Computed values

| Compound | Symmetry | observed | Theory | Remark | Result |
|---|---|---|---|---|---|
| LaHfNbO5 | No. 29 | - | r²SCAN+rVV10 | - | density 7.56 g/cc; energy relative to the most stable decomposition products 43 meV per atom; cohesive energy 7.48 eV per atom |
| FePd2 | No. 139 | - | r2SCAN meta-GGA | - | shear modulus G 63 GPa; Young's modulus E 169 GPa |
| CaGa2As2 | No. 166 | CaGa2As2 (trigonal): density 4.793 g/cm³ (200 K, calculated from X-ray cell) | r²SCAN+rVV10 | - | density 4.83 g/cc; energy relative to the most stable decomposition products -22 meV per atom; cohesive energy 3.65 eV per atom |
| Ti2Pt3Ag | P4/mmm | - | r2SCAN meta-GGA | the magnetic order is undecided | magnetic moment per atom 0.00 μB per atom |